First-principles data

PBEsol+DMFT gives a neutral V_{Na} center (14-fold site) in Na5Co2S4Br in I4mm, tetragonal (calculated in a cell of 36 atoms) a largest screened d-shell local moment in the paramagnetic phase of 2.760 Bohr magnetons and a maximum equal-time d-shell moment of 2.825 Bohr magnetons.
PBEsol+DMFT gives Heusler HfCo2Sn a largest screened d-shell local moment in the paramagnetic phase of 0.524 Bohr magnetons and a maximum equal-time d-shell moment of 1.433 Bohr magnetons.
PBEsol+DMFT predicts that the (111) surface of RhIn2 in Fm-3m (3.6 Å film) has a largest screened d-shell local moment in the paramagnetic phase of 0.042 Bohr magnetons, a maximum equal-time d-shell moment of 1.104 Bohr magnetons and an effective mass enhancement of 1.058.
PBEsol+DMFT predicts that Fe8Pt2NiPd in C2/m has a largest screened d-shell local moment in the paramagnetic phase of 2.097 Bohr magnetons and a maximum equal-time d-shell moment of 2.549 Bohr magnetons.
PBEsol+DMFT predicts that Fe2ZnAl in P4/mmm, tetragonal has a largest screened d-shell local moment in the paramagnetic phase of 1.669 Bohr magnetons and a maximum equal-time d-shell moment of 2.197 Bohr magnetons.
PBEsol+DMFT predicts that a neutral Ba interstitial in BaMnWO6 in P312 (27-atom cell) has a largest screened d-shell local moment in the paramagnetic phase of 4.781 Bohr magnetons and a maximum equal-time d-shell moment of 4.803 Bohr magnetons.
PBEsol+DMFT predicts that a Hf_{Mn} center in MnAl in P4/mmm, tetragonal (1 in every 16 substituted) has a largest screened d-shell local moment in the paramagnetic phase of 2.522 Bohr magnetons and a maximum equal-time d-shell moment of 2.925 Bohr magnetons.
PBEsol+DMFT gives a NiAu2Sb6(11-20) slab in P-31m, trigonal (thickness t = 6.8 Å) a largest screened d-shell local moment in the paramagnetic phase of 0.043 Bohr magnetons and a maximum equal-time d-shell moment of 0.963 Bohr magnetons.
PBEsol+DMFT predicts that a neutral Al-on-Ga antisite in CrGaAl2 in I4/mmm (32-atom cell) has a largest screened d-shell local moment in the paramagnetic phase of 1.685 Bohr magnetons and a maximum equal-time d-shell moment of 2.493 Bohr magnetons.
PBEsol+DMFT predicts that an YFePdSi2(1 0 0) slab in I-4m2, tetragonal (thickness t = 7.9 Å) has a largest screened d-shell local moment in the paramagnetic phase of 1.182 Bohr magnetons, a maximum equal-time d-shell moment of 2.005 Bohr magnetons and an effective mass enhancement of 1.829.
PBEsol+DMFT predicts that a Zn_{Cu} center in TiCoCu in P4/nmm, tetragonal (1 in every 8 substituted) has a largest screened d-shell local moment in the paramagnetic phase of 0.330 Bohr magnetons and a maximum equal-time d-shell moment of 1.624 Bohr magnetons.
PBEsol+DMFT predicts that a Bi_{Si} center in D03 Mn3Si (25% Bi substitution) (remark: doubtful: the result may owe much to the strain of another method's geometry) has a largest screened d-shell local moment in the paramagnetic phase of 3.024 Bohr magnetons and a maximum equal-time d-shell moment of 3.292 Bohr magnetons.
PBEsol+DMFT predicts that BaSrCu6O8 in Immm has a largest screened d-shell local moment in the paramagnetic phase of 0.460 Bohr magnetons, a maximum equal-time d-shell moment of 0.909 Bohr magnetons and an effective mass enhancement of 3.237.
PBEsol+DMFT predicts that a MnFeS3(0 1 0) slab in P21/m, monoclinic (thickness t = 8.1 Å) has a largest screened d-shell local moment in the paramagnetic phase of 2.138 Bohr magnetons and a maximum equal-time d-shell moment of 2.696 Bohr magnetons.
PBEsol+DMFT gives Ba2V3O9 in P21 a largest screened d-shell local moment in the paramagnetic phase of 0.995 Bohr magnetons and a maximum equal-time d-shell moment of 1.579 Bohr magnetons.
PBEsol+DMFT predicts that L12 CrPt3 in Pm-3m, cubic has a largest screened d-shell local moment in the paramagnetic phase of 3.504 Bohr magnetons and a maximum equal-time d-shell moment of 3.753 Bohr magnetons.